MACE-MPA-0 (machine-learned potential) predicts that Ba2SrCaTi4O12 (space group Imm2) (remark: doubtful: the cell and its end members may not have kept one structure) has an energy relative to the composition-weighted average of BaSrTi2O6 and BaCaTi2O6 in their Cm forms of 1.146 meV per atom.